An ultrathin sheet of Sn3ZrSe8 in P2/m, monoclinic (1 layer thick) was studied in r2SCAN+D3(BJ)-ATM, where its formation energy equals -0.61 eV/atom.

Within HSE06, Si substituting for Al in PtZn2Al in P63/mmc (1 in 8) is found to have a substitution energy of 0.51 eV.